First-principles data

When Ba2Pd5As3 (No. 72) is calculated with r²SCAN, the magnetization M is 0.00 μB/atom.
We ran r²SCAN on Sc5Zr4N10 (No. 2) and found that its magnetization M is 0.00 μB/atom.
When Sr2Cu(PO4)2 (No. 12) is calculated with r²SCAN, the magnetization M is 0.00 μB/atom.
We ran r²SCAN on RbRe3As2 (No. 12) and found that its magnetization M is 0.00 μB/atom.